Simulation summary

r2SCAN+rVV10 predicts that amorphous Si88Zr12 oxynitride with 46% N (remark: a learned potential made the glass; this method failed its lab check; its conductivities tend to be low) has an Allen-Feldman thermal conductivity at 600 K of 1.31 W/mK. r2SCAN+rVV10 gives amorphous Zr49Si35Hf16 oxide (remark: a learned potential made the glass; this method failed its lab check; its conductivities tend to be low) an Allen-Feldman thermal conductivity at 100 K of 0.390 W/mK, an Allen-Feldman thermal conductivity at 150 K of 0.545 W/mK, an Allen-Feldman thermal conductivity at 200 K of 0.657 W/mK, an Allen-Feldman thermal conductivity at 250 K of 0.737 W/mK, an Allen-Feldman thermal conductivity at 400 K of 0.874 W/mK and an Allen-Feldman thermal conductivity at 500 K of 0.919 W/mK. r2SCAN+rVV10 gives amorphous InGaO3 (remark: a learned potential made the glass; this method failed its lab check; its conductivities tend to be low) an Allen-Feldman thermal conductivity at 600 K of 0.876 W/mK. r2SCAN+rVV10 predicts that amorphous Hf83Lu17 oxide (remark: a learned potential made the glass; this method failed its lab check; its conductivities tend to be low) has an Allen-Feldman thermal conductivity at 600 K of 0.949 W/mK. r2SCAN+rVV10 predicts that amorphous Si₀.₂₂₈C₀.₄₈₉N₀.₂₈₃:H (8 at.% H, mass density 2.887 g cm⁻³) (remark: a learned potential made the glass; the alloy has partly unmixed; this method failed its lab check; its conductivities tend to be low) has an Allen-Feldman thermal conductivity at 600 K of 1.95 W/mK. r2SCAN+rVV10 predicts that amorphous Si₃C₇ (mass density 2.154 g cm⁻³) (remark: a learned potential made the glass; this method failed its lab check; its conductivities tend to be low) has an Allen-Feldman thermal conductivity at 100 K of 0.404 W/mK, an Allen-Feldman thermal conductivity at 150 K of 0.625 W/mK, an Allen-Feldman thermal conductivity at 200 K of 0.786 W/mK, an Allen-Feldman thermal conductivity at 250 K of 0.903 W/mK, an Allen-Feldman thermal conductivity at 400 K of 1.10 W/mK and an Allen-Feldman thermal conductivity at 500 K of 1.17 W/mK. r2SCAN+rVV10 gives amorphous Si₀.₄₅₆N₀.₅₄₄:H (7.7 at.% H, mass density 2.9 g cm⁻³) (remark: a learned potential made the glass; this method failed its lab check; its conductivities tend to be low) an Allen-Feldman thermal conductivity at 100 K of 0.485 W/mK, an Allen-Feldman thermal conductivity at 150 K of 0.785 W/mK, an Allen-Feldman thermal conductivity at 200 K of 1.02 W/mK, an Allen-Feldman thermal conductivity at 250 K of 1.19 W/mK, an Allen-Feldman thermal conductivity at 400 K of 1.49 W/mK and an Allen-Feldman thermal conductivity at 500 K of 1.60 W/mK. r2SCAN+rVV10 predicts that amorphous Zr₀.₄₃Ta₀.₃₄Hf₀.₂₃Ox (remark: a learned potential made the glass; this method failed its lab check; its conductivities tend to be low) has an Allen-Feldman thermal conductivity at 600 K of 0.985 W/mK.